DFT results

F on O's site in amorphous In-Ga-Zn oxide (In:Ga:Zn = 3:1:1), mean over 4 sites with 3 In around the defect's anion, Fermi level at the conduction band minimum, against ½F2 and ½O2 / DFT-HSE06 (remark: a learned potential made the glass; not checked against measurements; the sites that gave a value needn't be typical; some sites trap no further electrons; some of its traps are shallow in r2SCAN, and may ionise in a larger cell) / formation energy in charge state -1 0.88 eV
Ir(cyclo[CCHCHCHCH])(C$_2$H$_4$)$_2$* on the Ir(211) surface / r2SCAN+rVV10//rev-vdW-DF2 (remark: the same calculation in rev-vdW-DF2 missed its lab check) / ΔE$_f$ (vs. Ir(s), CH$_4$(g), H$_2$(g)) 6.38 eV
Ta monovacancy in a-Ni$_{50}$Ta$_{50}$, averaged over sites / DFT-r2SCAN (remark: not checked against measurements; a learned potential made the glass; only 2 sites gave a value; sites were chosen for an easy hop of the host's atom) / E$_{form}$ with bulk Ta as the reference 2.25 eV
interstitial F in amorphous InGaZnO4 of low density (4.75 g/cm³), at a site where it rests at charge -1 as a fluoride ion, with F bonded to Zn at 2.00 Å, Zn at 2.07 Å, Fermi level at the conduction band minimum, against ½F2 / HSE06 (relaxed in HSE06) (remark: a learned potential made the glass; not checked against measurements; one site in one model) / formation energy in charge state -1 -3.35 eV
atomic H adsorbed on Mo(110) precovered with 2.3 PhEt per nm², 1.75 nm² cell, PhEt: ethylbenzene / RPBE//rev-vdW-DF2 (remark: the same calculation in rev-vdW-DF2 missed its lab check on clean surfaces) / ΔE$_{form}$, H$_2$(g) reference -0.50 eV
N(CH$_3$)$_2$ on the Si-terminated (110) surface of Mo$_3$Si / rev-vdW-DF2 (remark: this method missed its lab check) / formation energy w.r.t. CH$_4$(g) + NH$_3$(g) + H$_2$(g) 0.97 eV
vacant N site near the interface of Si$_3$N$_4$ on both polar faces of GaN, interface 1 between GaN (Ga face, (0001)) and amorphous Si$_3$N$_4$, 3.7 Å into the Si$_3$N$_4$, 3 Si nearest neighbours, E$_F$ at VBM (GaN), with respect to N$_2$ molecules / DFT-r2SCAN (remark: one site in one model; the defect moves or rebonds away from this site; includes a wider rearrangement of the stack; not checked against measurements) / defect formation energy in charge state -1 2.75 eV
CH$_3$CNCH adsorbed on the Al/Ir termination of IrAl(110) / optB88-vdW//rev-vdW-DF2 (remark: the same calculation in rev-vdW-DF2 missed its lab check) / formation energy w.r.t. CH$_4$(g) + NH$_3$(g) + H$_2$(g) 3.30 eV
H_i defect in amorphous In-Ga-Zn oxide, cation ratio In:Ga:Zn = 10:1:1, mean over sites, E$_F$ = E$_{CBM}$, vs. ½H$_2$ / HISS (remark: a learned potential made the glass; not checked against measurements; some of its traps are shallow in r2SCAN, and may ionise in a larger cell) / formation energy in charge state -1 0.69 eV
interstitial H$_2$ molecule in amorphous In-Ga-Zn oxide (In:Ga:Zn = 4:2:3), averaged over sites bordering voids, Fermi level at the bottom of the conduction band, H$_2$ gas as reference / HSE06 (relaxed in HSE06) (remark: a learned potential made the glass; not checked against measurements) / formation energy E$_f$ of the intact H$_2$ molecule with charge 0 0.29 eV
OCCHCO adsorbate on Ru(10-11) / rev-vdW-DF2 (remark: this method missed its lab check) / formation energy w.r.t. H$_2$O(g) + CH$_4$(g) + H$_2$(g) 2.62 eV
SiHI2 adsorbed on Ni/Si-terminated NiSi(111) / optB88-vdW//rev-vdW-DF2 (remark: the same calculation in rev-vdW-DF2 missed its lab check; some starts fell apart, so it may be short-lived) / formation energy w.r.t. HI(g) + SiH$_4$(g) + H$_2$(g) -2.80 eV
H_ad on the Al/Sc-terminated (111) facet of Al$_3$Sc / optB88-vdW//rev-vdW-DF2 (remark: the same calculation in rev-vdW-DF2 missed its lab check) / ΔE$_{form}$, H$_2$(g) reference -0.43 eV
interstitial F in amorphous In-Ga oxide (In:Ga = 1:1), at a site where it rests at charge -1 as a fluoride ion, with F bonded to Ga at 1.99 Å, In at 2.11 Å, Fermi level at the conduction band minimum, against ½F2 / DFT-r2SCAN (remark: a learned potential made the glass; not checked against measurements; one site in one model) / formation energy in charge state -1 -3.04 eV
PF adspecies on the Si termination of tetragonal MoSi$_2$(112) / optB88-vdW//rev-vdW-DF2 (remark: the same calculation in rev-vdW-DF2 missed its lab check) / formation energy w.r.t. HF(g) + PH$_3$(g) + H$_2$(g) -1.06 eV
C$_2$H$_5$/θ-CuAl$_2$(001) (Al termination, N precoverage 10.9 nm⁻²), surface cell area 1.46 nm² / optB88-vdW//rev-vdW-DF2 (remark: the same calculation in rev-vdW-DF2 missed its lab check on clean surfaces; the surface itself rearranges; may include a further rebuilding of the surface) / formation energy ΔE$_f$ with respect to gaseous CH$_4$ and H$_2$ 0.96 eV / weakening of adsorption relative to the clean surface (positive if weaker) 0.19 eV